Calculated properties

Formula	Case	Method	Remark	Isotropic ¹⁷⁷Hf hyperfine coupling a [MHz]	Axial ¹⁷⁷Hf hyperfine coupling b (A∥ = a + 2b) [MHz]
m-hafnia	Zr–N defect pair (Zr_Hf–Nᵢ), charge 0, spin 1/2, about C1 symmetry, nucleus: Hf with 7 O at 2.07 to 2.29 Å and 1 N at 2.21 Å, 2.21 Å from the atom with the most spin	r2SCAN on HSE06 geometries	this charge is never the stable one; the isotropic part lacks core polarization	-12.7	-0.24